Computed values

[AM05] LuRu2Sn [Fm-3m] (remark: doubtful: it includes the strain energy of another functional's geometry): formation energy from the elements = -0.4 eV per atom
[LDA] SrAg2Sn2 [I4/mmm]: formation energy from the elements = -0.4 eV per atom